First-principles data

Crystal & Space group & Method & Remark & Result \\
\hline
Ga$_2$BiSb & No. 122 & r2SCAN+rVV10 & without scattering by electrons & BTE-calculated LTC along the a axis at 300 K using r2SCAN 14.30 W m-1 K-1; b-axis lattice thermal conductivity at 300 K from the Boltzmann transport equation with r2SCAN 14.30 W m-1 K-1; phonon thermal conductivity along the c axis at 300 K from r2SCAN Boltzmann transport calculations 12.31 W m-1 K-1; average lattice thermal conductivity κ$_L$ at 300 K without isotope scattering (Boltzmann transport equation, r2SCAN) 13.78 W m-1 K-1; lattice thermal conductivity along the most conductive direction at 300 K (BTE, r2SCAN) 14.30 W m-1 K-1 \\
orthorhombic perovskite bismuth indate & No. 33 & DFT-r2SCAN & - & BTE-calculated LTC along the a axis at 300 K using r2SCAN 3.35 W m-1 K-1; b-axis lattice thermal conductivity at 300 K from the Boltzmann transport equation with r2SCAN 2.98 W m-1 K-1; phonon thermal conductivity along the c axis at 300 K from r2SCAN Boltzmann transport calculations 2.82 W m-1 K-1; thermal-conductivity-weighted median phonon mean free path at 300 K from r2SCAN BTE calculations 47.7 nm; average lattice thermal conductivity κ$_L$ at 300 K without isotope scattering (Boltzmann transport equation, r2SCAN) 3.05 W m-1 K-1; Γ$_{4ph}$/Γ$_{total}$ of heat-carrying phonons at 300 K (r2SCAN, BTE) 12.0 % \\